DFT results

When the complex formed by a Cu-on-Zn substitution and a Li-on-Zn substitution in B4 ZnO (charge -1, spin 1/2, about Cs symmetry, nucleus: Zn with 4 O at 1.97 to 1.98 Å, 3.25 Å from the atom with the most spin, mean of 2 alike) is calculated with DD-PBE0 on HSE06 geometries, the ⁶⁷Zn electric quadrupole coupling e²qQ/h is -0.70 MHz and the spin-up minus spin-down electron count in the atom's Voronoi cell is 0.002 electrons.
We ran r2SCAN on HSE06 geometries on the complex formed by a Zn-on-Al substitution and a Zn-on-Al substitution in alpha-Al2O3 in R-3c, no. 167 (charge +1, spin 3/2, about C1 symmetry, nucleus: Zn with 6 O at 1.92 to 2.14 Å, part of the defect, 2.05 Å from the atom with the most spin) (remark: the ground state is unsure) and found that its ⁶⁷Zn electric quadrupole coupling e²qQ/h is 16.4 MHz and its spin-up minus spin-down electron count in the atom's Voronoi cell is 0.177 electrons.